First-principles data

formula	system	method	result
α-GaN	Mn-As pair (Mn_Ga–As_N), charge +2, spin 1, about C3v symmetry, nucleus: Ga with 4 N at 1.93 to 1.95 Å, 5.82 Å from the atom with the most spin, mean of 6 alike	HSE06	⁶⁹Ga quadrupolar coupling constant C_Q -6.71 MHz; η 0.22; atomic spin population (Voronoi partitioning) 0.000 electrons
monoclinic Ga2O3	Li-Be pair (Li_i–Be_Ga), charge +1, spin 1/2, on the Ga site with 4 O at a mean 1.84 Å, about Cs symmetry, nucleus: Ga with 5 O at 1.82 to 1.99 Å and 1 Li at 2.36 Å, 2.35 Å from the atom with the most spin	r²SCAN on HSE06 geometries	⁶⁹Ga quadrupolar coupling constant C_Q 5.46 MHz; atomic spin population (Voronoi partitioning) -0.002 electrons